A neutral Tl self-interstitial in TlNiGaF6 (P312, No. 149) (27-site supercell) was studied in r2SCAN, where its net magnetic moment of the simulation cell (spin only) equals 5 Bohr magnetons and its largest local magnetic moment (spin contribution) equals 1.650 Bohr magnetons.
Co3Ga2Ge (Cmmm, No. 65) was studied in HSE06, where its near-Fermi-level density of states (DOS, window half-width ≈ 0.4 eV) equals 0.276 states/eV per atom, its electron spin polarization in an energy window around EF equals -13.82 % and its largest local magnetic moment (spin contribution) equals 1.044 Bohr magnetons.
The (100) surface of GdPt2Si2 (P4/nmm) (4.2 Å film) was studied in BEEF-vdW, where its net spin moment equals 1.40 Bohr magnetons per atom.
Within HSE12s, a (1 0 0)-oriented surface of Sc2S2Se (Immm, No. 71) (3.7 Å thin film) is found to have a conduction band minimum below the vacuum level of 3.80 eV.
Within LDA, CaAg6Al6 (C2/m, No. 12) is found to have a near-Fermi-level density of states (DOS, window half-width ≈ 0.4 eV) of 0.295 states/eV per atom.
Zr3PdPtNiAl3 (P-6, No. 174) was studied in r2SCAN, where its near-Fermi-level density of states (DOS, window half-width ≈ 0.4 eV) equals 0.436 states/eV per atom.
MgHg2Zn2Te5 (R3m, No. 160) was studied in HSE06, where its calculated max. energy gap near EF equals 1.050 eV and its calculated HOMO-LUMO gap equals 1.050 eV.
CdHgZn2Se4 (Pm) was studied in mTASK (remark: doubtful), where its harmonic mean of the directional hole effective masses equals 0.336 m0.